Computed values

C$_{10}$H$_8$Cl$_2$O$_3$ [Cc, #9] / r2SCAN+rVV10 / mean Bader charge (C) 0.28 e / mean Bader charge (H) 0.16 e / mean Bader charge (O) -1.20 e / mean Bader charge (Cl) -0.23 e
NaGaUCl6 [P-31c] / r2SCAN+U / other spins edge below the valence band top 0.39 eV / other spins edge above the conduction band bottom 0.93 eV
LiGd(CO$_3$)$_2$ [C2/c, #15] / r2SCAN / hole mass (along a) 1.4 m_e / hole mass (normal to the ab plane) 4.3 m_e / hole mass (along b) 4.9 m_e
ordered Ta$_{0.5}$Nb$_{2.5}$Rh [P$\bar{4}$m2, #115] / r2SCAN / permittivity at 633 nm (ε1) -5.4 / permittivity at 633 nm (ε2) 37